formula; case; functional; remark; result
clean TiN(100); "reaction RuCpEt(CO)2 → Ru(C5H5)Et(CO)* + CO* (RuCpEt(CO)2 = dicarbonyl(cyclopentadienyl)(ethyl)ruthenium) at a full inhibitor layer of acetylacetone (enol) (bound by Hacac → C5H7O2* + ½ H2; 3.4 per nm²), A = 1.78 nm² per cell"; r2SCAN+rVV10; "not checked against measurements; from a constrained structure, not a true saddle"; "ΔE‡ relative to the separated reactants 3.50 eV; increase in TS energy caused by the inhibitor, relative to the uninhibited surface, each at its best site 4.12 eV"
clean, unfunctionalized surface of amorphous HfO2; (cyclopentadienyl)tris(dimethylamido)hafnium adsorbed, A = 1.19 nm² per cell; transition-state theory on HSE06-D3(BJ)//r2SCAN+rVV10; "not checked against measurements; crowded by its periodic images; one patch of a glass that a learned potential made"; "Arrhenius desorption activation energy of the intact molecule at 250 °C 3.20 eV; lg(k_des/s⁻¹), molecular desorption, T = 150 °C -14.3; lg(k_des/s⁻¹), molecular desorption, T = 250 °C -7.0; lg(k_des/s⁻¹), molecular desorption, T = 350 °C -2.1; lg(k_des/s⁻¹), molecular desorption, T = 450 °C 1.5"
bare Cu(100); "reaction Hf(NMe2)4 → C8H23HfN4* + H* (by C-H scission; Hf(NMe2)4 = tetrakis(dimethylamido)hafnium) at a full inhibitor layer of butanethiol (bound by BuSH → C4H9S* + ½ H2; 5.9 per nm²), less one molecule per cell,, 1.01 nm² cell, gas at 10 Pa"; transition-state theory on rev-vdW-DF2//r2SCAN+rVV10; "not checked against measurements; a higher saddle may lie on the way; a product has no bond to the surface, and might desorb; the reference layer relaxed to a lower form; with estimated vibrations"; base-10 logarithm of the reverse rate coefficient in s⁻¹ at 250 °C -4.6
bare C54 TiSi2(001) surface; reaction Ru(C6H6)(chd) → Ru(C6H6)* + chd* (Ru(C6H6)(chd) = (benzene)(1,3-cyclohexadiene)ruthenium), 1.57 nm² periodic slab, gas held at 10 Pa; transition-state theory on r2SCAN+rVV10; "this method missed its lab check on sticking probabilities; from a constrained structure, not a true saddle; other bonds change too; the adsorbed molecule has a nearly broken bond; the slab has a lower form; with estimated vibrations"; "common logarithm of the net per-site reaction rate in s⁻¹ at 150 °C, competition from other reactions ignored 2.9; common logarithm of the net per-site reaction rate in s⁻¹ at 250 °C, competition from other reactions ignored 4.1; common logarithm of the net per-site reaction rate in s⁻¹ at 350 °C, competition from other reactions ignored 4.1; common logarithm of the net per-site reaction rate in s⁻¹ at 450 °C, competition from other reactions ignored 4.1"
amorphous SiO2 surface bearing 4.1 OH groups per nm²; "RuO4 adsorbed on a full inhibitor layer of (dimethylamino)dimethyl(octyl)silane (bound by SiMe2(nOct)(NMe2) + H* → SiC10H23* + C2H7N; 2.8 per nm²), less one molecule per cell,, A = 1.45 nm² per cell"; transition-state theory on r2SCAN+rVV10; "not checked against measurements; a better pose may have been missed; one patch of a glass that a learned potential made; the reference layer relaxed to a lower form; the slab has a lower form; with estimated vibrations"; "Arrhenius desorption activation energy of the intact molecule at 250 °C 0.34 eV; log10(ν_des / s⁻¹) for desorption of the intact molecule at 250 °C 15.4; lg(k_des/s⁻¹), molecular desorption, T = 150 °C 11.4; lg(k_des/s⁻¹), molecular desorption, T = 250 °C 12.2; lg(k_des/s⁻¹), molecular desorption, T = 350 °C 12.7"
bare Pt(111); "reaction Hf(NMe2)4 → Hf(NMe2)3* + NMe2* (Hf(NMe2)4 = tetrakis(dimethylamido)hafnium) at a full inhibitor layer of butanal (bound by butanal → C4H7O* + ½ H2; 5.4 per nm²), less one molecule per cell,, 1.67 nm² cell, gas at 10 Pa"; transition-state theory on rev-vdW-DF2//r2SCAN+rVV10; "not checked against measurements; from a constrained structure, not a true saddle; the reference layer relaxed to a lower form; with estimated vibrations"; log10 of the forward rate constant from the adsorbed state (s⁻¹) at 250 °C -17.9
pristine cubic TaN(100), distorted; reaction HfCp2Cl2 → Hf(C5H5)Cl2* + C5H5* (HfCp2Cl2 = dichlorobis(cyclopentadienyl)hafnium), 1.54 nm² periodic slab, gas held at 10 Pa; transition-state theory on rev-vdW-DF2//r2SCAN+rVV10; "this method missed its lab check on sticking probabilities; a higher saddle may lie on the way; a structure isn't fully relaxed; its electronic state is in doubt; the ideal slab's distortion is peculiar to this cell; the saddle covers only part of the step; with estimated vibrations"; log10 of the forward rate constant from the adsorbed state (s⁻¹) at 250 °C 8.7
bare Ru(0001); "reaction Ru(EtCp)2 → C14H17Ru* + H* (by C-H scission; Ru(EtCp)2 = bis(ethylcyclopentadienyl)ruthenium) at a full inhibitor layer of p-toluidine (bound by toluidine → C7H8N* + ½ H2; 1.9 per nm²), 1.57 nm² cell"; r2SCAN+rVV10; not checked against measurements; "ΔE‡ relative to the separated reactants 0.80 eV; activation energy Ea referenced to the adsorbed state 1.68 eV; increase in TS energy caused by the inhibitor, relative to the uninhibited surface, each at its best site 3.09 eV; energy of the adsorbed products relative to the separated reactants 0.22 eV"
bare W(110) surface; "reaction C4H9S* + NH3 → BuSH + NH2* at a full inhibitor layer of butanethiol (bound by BuSH → C4H9S* + ½ H2; 6.1 per nm²), 1.48 nm² periodic slab, gas held at 10 Pa"; transition-state theory on optB88-vdW//r2SCAN+rVV10; "r2SCAN+rVV10 missed its lab check on layers' densities and losses; includes a rearrangement of the surface; the loss may only thin the layer"; "common logarithm of the net per-site reaction rate in s⁻¹ at 150 °C, competition from other reactions ignored -13.6; common logarithm of the net per-site reaction rate in s⁻¹ at 250 °C, competition from other reactions ignored -10.6; common logarithm of the net per-site reaction rate in s⁻¹ at 350 °C, competition from other reactions ignored -8.7; common logarithm of the net per-site reaction rate in s⁻¹ at 450 °C, competition from other reactions ignored -7.3"
amorphous Al2O3 with 7.2 OH per nm², carrying the product of O-H* + CoCp2 → O-Co(C5H5)* + CpH; reaction Co(C5H5)* + H2 → CoH* + CpH, 1.11 nm² cell; rev-vdW-DF2//r2SCAN+rVV10; "not checked against measurements; its electronic state is in doubt; one patch of a glass that a learned potential made; the precursor's own reaction is doubtful; the reference surface isn't in its lowest form; the reference surface relaxed to a lower form; the slab has a lower form; the surface rearranged as it relaxed"; "energy of the adsorbed products relative to the separated reactants 0.04 eV; overall reaction energy, separated reactants to separated products 1.12 eV; by-product desorption energy 1.08 eV"
bare Mo(110); "MoO2Cl2 adsorbed on a full inhibitor layer of butanethiol (bound by BuSH → C4H9S* + ½ H2; 5.9 per nm²), less one molecule per cell,, 1.54 nm² cell"; optB88-vdW//r2SCAN+rVV10; "not checked against measurements; it binds more strongly between the inhibitors; the adsorbed precursor is ionized, so this holds only at about one per cell"; molecular adsorption energy, E(surface + molecule) − E(surface) − E(molecule) -0.92 eV
bare NiSi(010) surface, indexed in Pnma with b as the shortest axis; "reaction Hf(NMe2)4 → C8H23HfN4* + H* (by C-H scission; Hf(NMe2)4 = tetrakis(dimethylamido)hafnium) at a full inhibitor layer of aniline (bound by aniline → C6H6N* + H*; 2.7 per nm²), 1.13 nm² periodic slab, gas held at 10 Pa"; transition-state theory on rev-vdW-DF2//r2SCAN+rVV10; "not checked against measurements; assumes that the H is carried off; the slab has a lower form; with estimated vibrations"; "common logarithm of the net per-site reaction rate in s⁻¹ at 150 °C, competition from other reactions ignored -15.4; common logarithm of the net per-site reaction rate in s⁻¹ at 250 °C, competition from other reactions ignored -14.1; common logarithm of the net per-site reaction rate in s⁻¹ at 350 °C, competition from other reactions ignored -13.1"